{"formula": "fcc In", "xc": "r2SCAN", "ΔHf [eV/atom]": 0.0}
{"formula": "Cu7Ni4Li", "sg": "P-1", "xc": "r2SCAN", "ΔHf [eV/atom]": 0.0}
{"formula": "SnHgNa2S4", "sg": "I-4", "xc": "r2SCAN", "ΔHf [eV/atom]": -0.8}
{"formula": "EuCsAsS3", "sg": "P21/c", "xc": "r2SCAN+rVV10", "ΔHf [eV/atom]": -1.4}
{"formula": "Ti3Pr2O8I2", "sg": "Pbcn", "xc": "r2SCAN", "ΔHf [eV/atom]": -3.1}
{"formula": "Pd3S4", "sg": "Fd-3m", "xc": "r2SCAN", "ΔHf [eV/atom]": -0.3}
{"formula": "Mg4RhAg3", "sg": "Im-3m", "xc": "r2SCAN", "ΔHf [eV/atom]": -0.3}
{"formula": "Rh8Sb23", "sg": "Pm", "case": "treated as non-magnetic", "xc": "r2SCAN", "ΔHf [eV/atom]": -0.4}
{"formula": "Hf2Rh5In", "sg": "Pbam", "xc": "r2SCAN", "ΔHf [eV/atom]": -0.9}
{"formula": "CuAu-ordered Ga0.5Al0.5As", "sg": "P-4m2", "xc": "r2SCAN", "ΔHf [eV/atom]": -0.5}
{"formula": "Lu3SiC", "sg": "Cmcm", "xc": "r2SCAN", "ΔHf [eV/atom]": -0.6}
{"formula": "Ca3Ga2N4", "sg": "C2/c", "xc": "r2SCAN", "ΔHf [eV/atom]": -0.9}